Calculated properties

## TaVO5 (Pnma)
r2SCAN+D3(BJ) results
calculated largest E_g near the Fermi energy: 2.566 eV
calculated highest occupied to lowest unoccupied eigenvalue gap: 2.566 eV

## K₃Ta₂NbO₉ (Cmmm), neutral O-site vacancy (site 2 of 4), 30-atom cell
DD-RSH-CAM results
remark: doubtful: the run may have ended in a false, metastable or unconverged electronic or spin state
calculated largest E_g near the Fermi energy: 3.388 eV
calculated highest occupied to lowest unoccupied eigenvalue gap: 0.000 eV
total magnetic moment per cell: 0.250 μB
maximum site-projected spin moment: 0.039 μB

## In₃Al₄P₂As₅ (P1), Si substitutional on P (site 2 of 2), 1 in 4
rev-vdW-DF2 results
calculated largest E_g near the Fermi energy: 0.824 eV
calculated highest occupied to lowest unoccupied eigenvalue gap: 0.000 eV

## AgZn2GaSe4 (Pm), Ge substituting for Ga, 1 in 4
DFT-HSE06 results
remark: doubtful: the moment doesn't fit the electron count, so bands are partly filled on this k-mesh
calculated largest E_g near the Fermi energy: 0.742 eV
calculated highest occupied to lowest unoccupied eigenvalue gap: 0.000 eV
total magnetic moment per cell: 0.750 μB
maximum site-projected spin moment: 0.131 μB

## Sc₃InGa₂N₆ (Amm2)
DD-RSH-CAM results
calculated largest E_g near the Fermi energy: 2.189 eV
calculated highest occupied to lowest unoccupied eigenvalue gap: 2.189 eV

## ZrNbSe₄, Sb substitutional on Zr in a sheet, 1 in 6
DFT-HSE06 results
calculated largest E_g near the Fermi energy: 0.389 eV
calculated highest occupied to lowest unoccupied eigenvalue gap: 0.000 eV

## ordered ZnS₀.₂₅Te₀.₇₅ (P3m1), Bi substitutional on Te (site 2 of 3), 1 in 12
DD-r2SCANH results
remark: doubtful
calculated largest E_g near the Fermi energy: 0.696 eV
total magnetic moment per cell: 0.000 μB
maximum site-projected spin moment: 0.000 μB

## ordered CsBr₀.₆I₀.₄ (C2/m)
DFT-HSE06 results
calculated largest E_g near the Fermi energy: 4.878 eV
calculated highest occupied to lowest unoccupied eigenvalue gap: 4.878 eV